DFT results

crystal & space group & system & functional & remark & result \\
\hline
CoBaO$_{3}$ & #166 & neutral Co vacancy (VCo) (site 2 of 2), 30 atoms per supercell & r2SCAN & - & mean outward shift of the defect site's first shell of neighbours 0.192 Å; largest shift of a host atom 0.241 Å \\
Mo$_{2}$WTaSe$_{8}$ & #8 & neutral Mo interstitial (Mo$_\text{i}$), supercell size: 24 atoms, reference: pure elements & r²SCAN+rVV10 & doubtful: the cells may differ in a second way, such as a distortion that only some of them made, so their differences needn't come from the stated change & formation energy 1.53 eV \\